Computed values

At the GGA-PBEsol level, CrFePd8Au2 (Fmmm, no. 69) (remark: not the ground state) shows a mixing energy relative to FePd4Au and CrPd4Au in the Pmmm structure of 12.23 meV per atom, a ν_H of 0.369, an aggregate compressional wave velocity V_P of 4.494 km s⁻¹, a polycrystalline transverse sound velocity of 2.048 km s⁻¹ and a Debye temperature from elastic constants of 280.9 K.